Relaxed structures from a DFT study of interstitial O near the interface of orthorhombic Hf0.5Zr0.5O2(100) on amorphous SiO2

They can include metastable forms and reference structures, such as a clean host or a free molecule. Learned potentials proposed many of the starting structures, and made any amorphous part.

A periodic cell (Hf25O175Si37Zr25), relaxed in r2SCAN:
262
Lattice="11.3069 0 0 0.0483 11.343 0 0 0 25.8547" pbc="T T T"
O 9.683 7.985 -0.002
O 2.852 6.003 0.133
O 10.969 10.375 0.054
O 6.76 1.061 0.171
O 4.801 7.714 0.214
O 9.325 1.906 0.274
O 7.209 8.822 0.302
O 4.888 4.152 0.417
O 0.3 6.719 0.377
O 2.447 10.879 0.38
Zr 2.417 1.789 0.903
Zr 9.108 4.112 0.945
Hf 1.077 4.928 0.966
Zr 0.039 8.647 1.101
Zr 4.645 5.886 1.29
Hf 3.632 9.475 1.316
Zr 6.882 10.715 1.309
Hf 10.522 0.635 1.4
Hf 5.901 2.785 1.361
Hf 8.264 7.406 1.418
O 4.268 1.56 1.782
O 10.917 3.666 1.828
O 1.936 8.416 1.832
O 8.814 10.765 1.776
O 6.585 6.233 1.861
O 7.694 3.323 2.427
O 2.036 3.409 2.442
O 0.97 1.091 2.482
O 5.367 10.103 2.471
O 3.229 5.593 2.65
O 8.899 5.616 2.591
O 9.962 7.927 2.553
O 4.204 7.925 2.731
O 11.091 10.233 2.663
O 6.51 1.038 2.76
O 5.303 4.013 3.021
O 0.734 6.094 2.968
O 7.526 8.679 2.994
O 3.05 10.697 3.025
O 9.814 1.625 3.131
Zr 0.28 2.859 3.631
Zr 2.425 7.324 3.627
Zr 4.662 0.553 3.671
Zr 7.074 5.116 3.655
Zr 9.32 9.709 3.706
Hf 7.996 1.821 4.025
Hf 3.438 4.086 4.014
Hf 10.323 6.32 4.011
Hf 5.702 8.585 4.017
Hf 1.264 10.903 3.996
O 3.506 1.995 4.46
O 10.346 4.247 4.519
O 5.856 6.53 4.494
O 1.273 8.804 4.491
O 8.116 11.102 4.537
O 0.529 1.297 5.052
O 7.323 3.566 5.069
O 2.781 5.821 5.127
O 9.597 8.111 5.067
O 5.088 10.35 5.057
O 1.701 3.566 5.246
O 8.495 5.844 5.229
O 6.186 1.307 5.335
O 3.981 8.087 5.305
O 10.756 10.401 5.267
O 4.701 4.254 5.722
O 0.21 6.537 5.722
O 6.984 8.821 5.712
O 2.505 11.092 5.715
O 9.184 2.023 5.78
Zr 2.332 1.815 6.307
Zr 9.133 4.1 6.309
Zr 4.6 6.348 6.306
Zr 0.102 8.642 6.28
Zr 6.884 10.908 6.306
Hf 10.392 0.646 6.628
Hf 8.159 7.435 6.608
Hf 3.68 9.691 6.632
Hf 5.884 2.897 6.676
Hf 1.387 5.149 6.667
O 6.46 6.243 7.124
O 1.952 8.569 7.137
O 4.166 1.748 7.195
O 10.977 3.986 7.173
O 8.712 10.842 7.182
O 0.853 1.142 7.618
O 7.65 3.452 7.739
O 3.167 5.67 7.711
O 9.924 7.97 7.657
O 5.436 10.248 7.684
O 11.066 10.233 7.838
O 8.812 5.706 7.858
O 4.303 7.997 7.895
O 6.561 1.175 7.989
O 2.02 3.406 7.954
O 9.792 1.766 8.44
O 5.261 3.971 8.433
O 0.777 6.279 8.356
O 7.545 8.572 8.351
O 3.089 10.835 8.389
Zr 6.969 5.243 8.933
Zr 2.529 7.453 8.901
Zr 9.243 9.759 8.907
Zr 4.776 0.66 8.984
Zr 0.201 2.908 8.972
Hf 10.238 6.448 9.199
Hf 1.243 10.849 9.161
Hf 5.729 8.728 9.311
Hf 7.958 1.953 9.37
Hf 3.446 4.064 9.367
O 5.719 6.63 9.701
O 1.231 8.792 9.664
O 10.329 4.381 9.834
O 3.553 1.99 10.002
O 8.305 11.3 9.983
O 0.654 1.236 10.131
O 2.751 5.85 10.279
O 9.633 8.182 10.255
O 5.176 10.486 10.284
O 7.323 3.729 10.436
O 8.435 6.008 10.421
O 10.738 10.409 10.381
O 1.625 3.572 10.647
O 3.916 8.231 10.57
O 6.212 1.482 10.652
O 0.032 6.577 11.035
O 7.048 8.979 10.964
O 4.682 4.322 11.07
O 2.285 10.861 11.143
O 9.191 2.236 11.162
Zr 2.207 1.578 11.537
Zr 9.066 4.312 11.519
Zr 4.481 6.433 11.474
Zr 0.167 8.699 11.47
Hf 10.029 0.445 11.688
Zr 6.771 10.99 11.709
Hf 1.26 5.297 11.875
Hf 8.268 7.592 11.858
Hf 5.93 3.075 12.135
O 6.415 6.416 12.177
O 1.862 8.259 12.313
Hf 3.389 9.54 12.333
O 10.893 4.026 12.53
O 0.299 1.513 12.634
O 8.5 11.144 12.614
O 3.032 5.843 12.863
O 9.918 8.224 12.906
O 3.503 1.018 12.99
O 8.808 5.845 13.022
O 11.011 10.368 12.968
O 5.2 10.418 13.127
O 6.116 1.301 13.169
O 4.644 7.785 13.208
O 1.922 3.312 13.288
O 7.475 3.845 13.254
Si 0.308 2.906 13.43
O 4.561 3.457 13.604
Si 6.136 7.284 13.593
O 7.322 8.331 13.553
Si 4.823 0.536 13.816
O 0.818 5.889 13.798
Si 10.361 9.323 14.04
Si 7.835 5.191 14.171
O 2.729 9.899 14.195
Si 3.187 3.545 14.407
Si 2.295 6.159 14.351
O 6.512 6.065 14.64
O 0.327 8.754 14.843
O 11.06 2.723 14.885
O 9.225 9.647 15.146
O 2.908 4.92 15.203
O 2.558 7.478 15.221
Si 1.898 8.965 15.202
O 4.782 0.703 15.443
O 2.88 2.381 15.496
O 8.709 5.004 15.513
O 0.369 0.309 15.975
Si 11.084 1.789 16.204
Si 4.118 1.865 16.395
O 9.523 7.383 16.453
O 9.53 1.608 16.604
O 5.077 3.184 16.562
Si 9.225 8.975 16.637
Si 9.427 5.797 16.743
O 1.806 9.583 16.719
O 10.827 5.04 17.056
Si 0.558 10.519 17.155
O 0.574 2.652 17.316
O 7.52 3.107 17.343
O 7.8 9.181 17.434
O 10.467 9.701 17.41
Si 6.06 3.611 17.775
O 3.681 1.444 17.905
Si 8.724 2.196 17.87
Si 11.116 3.835 18.118
O 8.661 5.604 18.139
O 6.118 5.188 18.171
O 0.801 0.025 18.502
O 8.106 0.956 18.684
O 9.768 3.119 18.713
Si 7.091 8.95 18.905
Si 7.358 5.843 19.027
O 5.585 2.777 19.076
O 5.476 9.101 19.195
O 0.715 4.363 19.319
O 7.324 7.415 19.31
Si 4.264 1.892 19.371
O 1.292 6.95 19.694
O 7.808 9.984 19.919
Si 8.454 0.093 19.999
Si 0.328 11.013 19.991
O 0.593 9.442 20.13
O 10.075 11.278 20.143
O 4.704 0.569 20.16
O 3.32 2.72 20.416
Si 1.163 5.478 20.366
O 3.105 8.752 20.447
O 7.496 5.102 20.451
Si 1.565 8.273 20.6
Si 4.711 8.838 20.625
O 2.609 5.143 20.979
O 1.014 0.571 21.091
O 5.084 4.463 21.202
O 7.945 0.926 21.26
O 5.229 7.489 21.365
Si 3.586 3.968 21.454
O 0.129 5.562 21.617
Si 4.676 0.2 21.742
Si 6.59 4.666 21.714
O 5.083 9.978 21.719
O 1.08 7.942 22.118
O 7.195 3.293 22.285
O 3.244 0.435 22.385
Si 7.22 1.696 22.443
Si 1.674 0.737 22.547
O 5.727 1.098 22.58
Si 0.409 6.626 22.812
O 6.521 5.816 22.863
Si 5.482 7.06 22.905
O 1.437 2.229 23.126
O 3.443 3.725 23.059
O 4.081 6.68 23.627
O 1.141 11.022 23.607
O 10.38 6.757 23.693
O 8.092 1.419 23.783
O 1.573 6.146 23.825
O 6.117 8.266 23.798
Si 2.557 2.877 24.133
Si 2.801 6.829 24.603
O 3.37 1.755 24.948
O 2.635 8.492 24.999
O 1.257 8.979 25.064
Si 1.112 10.868 25.218
Si 7.941 1.911 25.288
Si 10.185 6.423 25.287
Si 5.819 8.716 25.308
O 1.885 3.573 25.493
O 10.67 4.759 25.505
O 7.428 3.407 25.644
O 5.182 10.15 25.723
O 0.667 1.122 25.772
O 8.637 5.895 25.835

A periodic cell (Hf25O175Si37Zr25, charge -2), relaxed in r2SCAN:
262
Lattice="11.3069 0 0 0.0483 11.343 0 0 0 25.8547" pbc="T T T"
O 5.569 7.153 0.03
O 10.659 10.584 0.076
O 6.734 0.995 0.232
O 2.952 5.959 0.154
O 7.391 8.923 0.212
O 9.275 1.937 0.289
O 0.296 6.699 0.399
O 2.338 10.954 0.354
O 4.832 4.022 0.466
Zr 2.373 1.779 0.852
Hf 1.11 4.936 0.947
Zr 11.313 8.727 0.914
Zr 9.1 4.084 0.964
Hf 3.494 9.481 1.136
Zr 4.734 5.79 1.294
Hf 10.487 0.717 1.439
Hf 5.882 2.705 1.422
Hf 8.219 7.374 1.36
Zr 6.852 10.613 1.366
O 4.21 1.504 1.785
O 10.933 3.624 1.813
O 1.853 8.436 1.87
O 8.755 10.882 1.921
O 6.664 6.107 1.992
O 2.04 3.426 2.444
O 0.957 1.116 2.514
O 7.685 3.286 2.472
O 4.237 7.9 2.537
O 9.859 7.926 2.527
O 5.272 10.135 2.484
O 8.955 5.551 2.595
O 11.069 10.24 2.638
O 3.249 5.603 2.675
O 6.442 1.037 2.83
O 7.433 8.745 2.892
O 0.732 6.072 2.987
O 5.287 3.981 3.059
O 2.978 10.69 3.059
O 9.802 1.672 3.215
Zr 2.427 7.346 3.515
Zr 0.278 2.875 3.635
Zr 9.306 9.709 3.647
Zr 4.573 0.521 3.657
Zr 7.091 5.077 3.691
Hf 5.631 8.587 3.948
Hf 7.964 1.784 4.048
Hf 3.417 4.096 4.012
Hf 10.311 6.337 3.972
Hf 1.217 10.894 3.977
O 3.472 2.001 4.49
O 10.335 4.252 4.548
O 5.817 6.527 4.492
O 1.228 8.775 4.504
O 8.1 11.078 4.583
O 0.511 1.3 5.077
O 7.309 3.525 5.119
O 2.752 5.83 5.14
O 9.565 8.107 5.062
O 5.062 10.335 5.065
O 8.466 5.837 5.227
O 3.929 8.099 5.222
O 1.679 3.573 5.263
O 10.716 10.398 5.261
O 6.165 1.283 5.396
O 4.687 4.257 5.747
O 6.946 8.794 5.678
O 2.472 11.088 5.735
O 9.166 2.018 5.826
O 0.153 6.521 5.752
Zr 0.083 8.627 6.244
Zr 2.311 1.815 6.298
Zr 9.133 4.091 6.3
Zr 4.576 6.356 6.253
Zr 6.866 10.874 6.291
Hf 10.383 0.637 6.616
Hf 8.137 7.434 6.579
Hf 3.656 9.685 6.603
Hf 5.871 2.887 6.682
Hf 1.373 5.159 6.651
O 6.436 6.235 7.125
O 1.937 8.551 7.135
O 4.14 1.75 7.221
O 10.965 3.979 7.195
O 8.691 10.85 7.207
O 0.832 1.142 7.638
O 3.156 5.668 7.719
O 9.892 7.976 7.661
O 5.403 10.247 7.688
O 7.636 3.45 7.766
O 11.057 10.224 7.832
O 8.797 5.705 7.852
O 4.294 7.992 7.862
O 6.537 1.172 8.029
O 2.005 3.405 7.965
O 7.518 8.586 8.34
O 0.764 6.283 8.368
O 3.069 10.822 8.395
O 9.779 1.761 8.473
O 5.25 3.968 8.457
Zr 6.95 5.247 8.911
Zr 2.517 7.452 8.874
Zr 9.231 9.761 8.887
Zr 4.747 0.656 8.977
Zr 0.184 2.908 8.967
Hf 1.222 10.857 9.149
Hf 10.219 6.455 9.18
Hf 5.707 8.735 9.292
Hf 7.939 1.959 9.368
Hf 3.429 4.074 9.35
O 5.699 6.638 9.704
O 1.226 8.795 9.666
O 10.313 4.389 9.839
O 3.537 1.995 10.014
O 8.302 11.306 10.011
O 0.639 1.235 10.148
O 2.737 5.855 10.283
O 9.619 8.185 10.254
O 5.163 10.486 10.293
O 8.416 6.017 10.412
O 10.725 10.411 10.373
O 7.303 3.738 10.452
O 3.899 8.236 10.567
O 6.199 1.487 10.676
O 1.605 3.579 10.655
O 11.324 6.584 11.035
O 7.033 8.982 10.961
O 4.661 4.326 11.084
O 2.281 10.869 11.149
O 9.173 2.249 11.18
Zr 2.192 1.589 11.533
Zr 9.056 4.321 11.505
Zr 4.473 6.434 11.464
Zr 0.158 8.703 11.452
Hf 10.007 0.453 11.672
Zr 6.765 10.997 11.706
Hf 8.257 7.599 11.839
Hf 1.249 5.308 11.865
Hf 5.923 3.083 12.128
O 6.408 6.412 12.18
O 1.847 8.272 12.322
Hf 3.38 9.543 12.309
O 10.881 4.043 12.534
O 0.277 1.526 12.647
O 8.491 11.152 12.628
O 3.015 5.86 12.863
O 9.907 8.233 12.898
O 3.49 1.051 12.998
O 8.803 5.857 13.011
O 11.004 10.38 12.952
O 5.178 10.431 13.123
O 6.106 1.313 13.187
O 4.64 7.783 13.211
O 1.911 3.329 13.292
O 7.469 3.851 13.263
Si 0.296 2.924 13.429
O 7.313 8.338 13.547
O 4.561 3.483 13.617
Si 6.134 7.285 13.588
Si 4.805 0.548 13.812
O 0.801 5.907 13.799
Si 10.351 9.338 14.02
Si 7.84 5.198 14.162
O 2.724 9.915 14.188
Si 2.278 6.182 14.344
Si 3.18 3.571 14.402
O 6.526 6.077 14.647
O 0.312 8.784 14.843
O 11.062 2.766 14.897
O 9.212 9.658 15.127
O 2.896 4.946 15.202
O 2.534 7.5 15.224
Si 1.886 8.993 15.194
O 4.756 0.703 15.445
O 2.877 2.414 15.502
O 8.738 5.008 15.493
O 0.38 0.351 15.951
Si 11.109 1.833 16.212
Si 4.108 1.875 16.394
O 9.538 7.395 16.44
O 9.564 1.632 16.638
O 5.102 3.166 16.572
Si 9.224 8.985 16.615
Si 9.448 5.806 16.722
O 1.791 9.621 16.713
O 10.852 5.072 17.071
Si 0.539 10.56 17.137
O 0.602 2.7 17.321
O 7.544 3.085 17.384
O 7.797 9.176 17.41
O 10.453 9.731 17.386
Si 6.074 3.571 17.8
O 3.648 1.465 17.899
Si 8.769 2.205 17.916
Si 11.151 3.875 18.143
O 8.655 5.594 18.094
O 6.117 5.149 18.194
O 0.726 0.109 18.467
O 8.185 0.96 18.744
O 9.807 3.15 18.739
Si 7.107 8.933 18.889
Si 7.375 5.82 19.014
O 5.599 2.707 19.08
O 5.502 9.1 19.182
O 7.34 7.395 19.276
Si 4.237 1.879 19.376
O 0.736 4.402 19.354
O 1.313 6.97 19.699
O 7.849 9.951 19.898
Si 8.487 0.057 20.047
O 0.709 9.489 20.017
Si 0.358 11.047 19.98
O 4.591 0.526 20.149
O 10.102 11.223 20.233
O 3.345 2.745 20.426
O 7.569 5.066 20.419
Si 1.251 5.505 20.396
O 3.159 8.722 20.463
Si 1.6 8.302 20.589
Si 4.763 8.823 20.632
O 2.747 5.193 20.886
O 1.061 0.621 21.046
O 5.176 4.43 21.205
O 7.927 0.844 21.312
O 5.323 7.478 21.331
Si 3.657 4 21.449
Si 4.625 0.182 21.743
Si 6.682 4.652 21.708
O 0.327 5.571 21.718
O 5.128 9.986 21.701
O 1.033 8.042 22.08
O 7.277 3.266 22.26
O 3.2 0.333 22.428
O 5.663 1.157 22.515
Si 7.194 1.672 22.458
Si 1.642 0.755 22.552
O 6.662 5.831 22.815
Si 0.528 6.71 22.88
Si 5.585 7.055 22.888
O 3.473 3.768 23.042
O 1.481 2.28 23.061
O 4.203 6.575 23.555
O 0.954 11.129 23.578
O 10.455 6.707 23.699
O 6.197 8.335 23.687
O 8.001 1.378 23.825
O 1.726 6.401 23.891
Si 2.58 2.906 24.106
Si 3.049 6.914 24.683
O 3.369 1.764 24.908
O 0.987 9.165 25.138
Si 0.896 10.843 25.193
Si 7.875 1.877 25.335
Si 10.207 6.372 25.289
O 3.358 8.371 25.274
Si 5.975 8.57 25.272
O 1.886 3.597 25.444
O 10.682 4.721 25.51
O 7.357 3.37 25.69
O 0.606 1.181 25.781
O 8.638 5.834 25.824
O 9.657 7.912 25.805
O 5.245 9.933 25.806

A periodic cell (Hf25O175Si37Zr25, charge +1, net moment 1 μB), relaxed in r2SCAN:
262
Lattice="11.3069 0 0 0.0483 11.343 0 0 0 25.8547" pbc="T T T"
O 2.8 5.952 0.036
O 10.946 5.375 0.062
O 11.156 10.209 0.145
O 6.8 1.019 0.226
O 9.771 7.821 0.177
O 9.37 1.907 0.27
O 4.761 7.717 0.253
O 7.24 8.746 0.254
O 2.473 10.762 0.287
O 4.865 4.13 0.383
Zr 2.441 1.764 0.94
Zr 9.175 4.128 0.952
Hf 1.325 4.914 1.205
Zr 4.611 5.858 1.243
Zr 6.915 10.63 1.327
Hf 10.513 0.601 1.425
Hf 5.934 2.794 1.351
Zr 0.068 8.538 1.366
Hf 3.701 9.516 1.364
Hf 8.184 7.332 1.5
O 4.279 1.577 1.789
O 11.01 3.601 1.764
O 6.557 6.173 1.778
O 2.021 8.46 1.825
O 8.857 10.767 1.755
O 7.725 3.348 2.412
O 0.978 1.049 2.473
O 2.055 3.358 2.487
O 9.008 5.538 2.471
O 3.044 5.573 2.519
O 5.361 10.139 2.502
O 9.854 7.965 2.645
O 0.614 6.363 2.681
O 4.243 7.896 2.749
O 11.083 10.216 2.718
O 6.519 1.066 2.772
O 7.47 8.829 2.901
O 5.257 4.091 2.958
O 3.063 10.732 3.017
O 9.816 1.615 3.122
Zr 0.239 2.823 3.648
Zr 7.106 5.179 3.622
Zr 4.699 0.576 3.697
Zr 2.481 7.377 3.664
Zr 9.294 9.745 3.754
Hf 7.981 1.862 4.035
Hf 3.474 4.079 4.017
Hf 10.258 6.357 4.02
Hf 1.287 10.913 4.019
Hf 5.724 8.594 4.052
O 3.534 2.021 4.469
O 10.398 4.281 4.476
O 5.832 6.557 4.517
O 1.286 8.819 4.464
O 8.114 11.146 4.554
O 0.541 1.292 5.052
O 7.333 3.59 5.083
O 2.807 5.82 5.05
O 9.587 8.133 5.1
O 5.101 10.362 5.078
O 1.712 3.567 5.244
O 8.552 5.839 5.243
O 6.192 1.328 5.338
O 3.951 8.11 5.297
O 10.771 10.402 5.287
O 0.271 6.554 5.62
O 4.701 4.257 5.718
O 7.018 8.836 5.694
O 2.528 11.106 5.711
O 9.222 2.043 5.757
Zr 2.345 1.831 6.322
Zr 9.132 4.096 6.324
Zr 4.617 6.356 6.302
Zr 0.104 8.647 6.294
Zr 6.888 10.931 6.331
Hf 10.395 0.65 6.647
Hf 1.385 5.148 6.648
Hf 8.163 7.436 6.63
Hf 5.895 2.916 6.684
Hf 3.689 9.707 6.653
O 6.47 6.236 7.12
O 1.953 8.591 7.132
O 4.178 1.752 7.201
O 10.987 3.999 7.16
O 8.718 10.847 7.189
O 0.863 1.139 7.608
O 7.664 3.45 7.743
O 3.154 5.679 7.67
O 9.941 7.959 7.657
O 5.451 10.247 7.695
O 11.065 10.231 7.847
O 8.813 5.706 7.867
O 4.309 7.997 7.883
O 6.572 1.177 7.985
O 2.025 3.409 7.952
O 0.769 6.287 8.316
O 7.551 8.567 8.344
O 9.801 1.771 8.431
O 5.263 3.978 8.428
O 3.099 10.839 8.391
Zr 6.974 5.239 8.948
Zr 2.534 7.443 8.895
Zr 9.251 9.749 8.921
Zr 4.791 0.66 8.997
Zr 0.215 2.902 8.978
Hf 10.246 6.435 9.209
Hf 1.253 10.831 9.168
Hf 5.73 8.72 9.323
Hf 7.97 1.945 9.381
Hf 3.453 4.048 9.378
O 5.722 6.625 9.697
O 1.231 8.771 9.658
O 10.338 4.369 9.834
O 3.566 1.984 10.013
O 8.322 11.291 9.99
O 0.675 1.228 10.111
O 2.751 5.837 10.262
O 9.636 8.168 10.255
O 5.176 10.479 10.288
O 7.327 3.715 10.43
O 8.441 5.992 10.428
O 10.748 10.396 10.388
O 6.22 1.467 10.646
O 3.92 8.222 10.56
O 1.634 3.556 10.653
O 0.043 6.559 11.031
O 7.056 8.966 10.958
O 4.689 4.315 11.065
O 2.273 10.835 11.139
O 9.194 2.217 11.162
Zr 2.208 1.551 11.544
Zr 9.064 4.294 11.526
Zr 4.473 6.424 11.475
Zr 0.175 8.683 11.479
Hf 10.015 0.415 11.698
Zr 6.766 10.97 11.719
Hf 1.256 5.273 11.885
Hf 8.267 7.574 11.867
Hf 5.919 3.052 12.137
O 6.409 6.402 12.171
O 1.872 8.232 12.306
Hf 3.385 9.528 12.352
O 10.892 3.998 12.531
O 0.301 1.48 12.603
O 8.49 11.122 12.628
O 3.034 5.806 12.862
O 9.925 8.191 12.904
O 3.493 0.946 12.991
O 8.8 5.819 13.025
O 11.001 10.339 12.978
O 5.215 10.379 13.132
O 6.101 1.273 13.163
O 7.463 3.821 13.241
O 4.638 7.764 13.206
O 1.903 3.261 13.311
Si 0.287 2.86 13.426
O 4.536 3.404 13.589
Si 6.131 7.262 13.593
O 7.318 8.309 13.551
Si 4.823 0.493 13.823
O 0.823 5.853 13.804
Si 10.365 9.282 14.052
Si 7.823 5.159 14.171
O 2.73 9.86 14.21
Si 3.177 3.491 14.421
Si 2.303 6.115 14.357
O 6.505 6.039 14.635
O 10.972 2.612 14.844
O 0.337 8.705 14.837
O 2.91 4.872 15.207
O 2.571 7.434 15.222
Si 1.903 8.917 15.215
O 9.225 9.586 15.157
O 4.783 0.644 15.446
O 2.884 2.324 15.506
O 8.693 4.936 15.505
O 0.334 0.205 15.952
Si 11.038 1.682 16.167
Si 4.12 1.801 16.408
O 9.538 7.308 16.423
O 9.501 1.497 16.619
O 5.088 3.111 16.566
Si 9.223 8.891 16.64
Si 9.438 5.724 16.723
O 1.804 9.521 16.735
O 10.837 4.958 17.014
O 0.569 2.554 17.236
Si 0.541 10.444 17.159
O 7.528 3.027 17.375
O 7.797 9.068 17.443
O 10.46 9.614 17.423
Si 6.065 3.539 17.783
O 3.688 1.372 17.917
Si 8.733 2.116 17.896
Si 11.145 3.74 18.055
O 6.127 5.123 18.147
O 8.683 5.541 18.123
O 0.822 11.311 18.501
O 8.123 0.898 18.747
O 9.807 3.046 18.694
Si 7.095 8.843 18.919
Si 7.376 5.751 19.01
O 5.577 2.722 19.092
O 0.814 4.237 19.215
O 5.481 8.991 19.213
O 7.337 7.314 19.348
Si 4.27 1.818 19.385
O 1.32 6.834 19.611
O 7.811 9.887 19.922
Si 0.333 10.909 19.989
Si 8.513 11.331 20.031
O 0.617 9.337 20.077
O 4.71 0.498 20.183
O 10.083 11.158 20.181
Si 1.187 5.359 20.277
O 3.323 2.637 20.436
O 7.509 4.942 20.396
O 3.106 8.633 20.448
Si 1.566 8.147 20.538
Si 4.709 8.731 20.638
O 2.607 5.057 20.972
O 1.023 0.437 21.116
O 7.962 0.775 21.324
O 5.091 4.383 21.266
O 5.211 7.38 21.387
Si 3.585 3.886 21.468
O 0.073 5.414 21.471
Si 6.631 4.552 21.688
O 5.068 9.882 21.726
Si 4.677 0.108 21.76
O 1.026 7.772 22.03
O 7.214 3.176 22.27
O 3.248 0.35 22.422
Si 7.227 1.583 22.472
Si 1.676 0.633 22.565
O 5.732 0.99 22.614
Si 0.379 6.437 22.69
O 6.663 5.744 22.798
Si 5.534 6.9 22.893
O 3.401 3.616 23.067
O 1.397 2.112 23.173
O 1.573 5.846 23.619
O 4.215 6.305 23.632
O 10.326 6.615 23.569
O 1.136 10.917 23.652
O 8.097 1.354 23.824
O 6.065 8.142 23.81
Si 2.514 2.805 24.16
Si 2.808 6.543 24.381
O 2.745 8.23 24.398
O 1.354 8.613 24.593
O 3.331 1.681 24.977
Si 10.001 6.469 25.145
Si 7.957 1.874 25.32
Si 5.813 8.652 25.306
Si 1.107 10.956 25.256
O 0.785 7.646 25.441
O 1.875 3.517 25.546
O 8.566 5.788 25.626
O 7.438 3.368 25.673
O 5.231 10.113 25.742
O 0.637 1.118 25.787
